Computed values

With r2SCAN+rVV10, we obtain for a t-Hf0.5Zr0.5O2 (110) slab in vacuum (P42/nmc, 6 cation layers) (hkl for a 3.6 × 3.6 × 5.2 Å cell, Hf/Zr planes alternating, 2 × (O → 2 F) per face per 26 Å²) (remark: not checked against measurements; it may have no barrier to the lower form; only metastable) a surface stress along the 5.06 Å cell edge (tensile positive) of 0.50 N/m, a tension-positive surface stress at right angles to the cell's 5.06 Å side of -1.42 N/m and an absolute value of the shear surface stress τ_xy with x parallel to the 5.06 Å lattice vector of 0.01 N/m.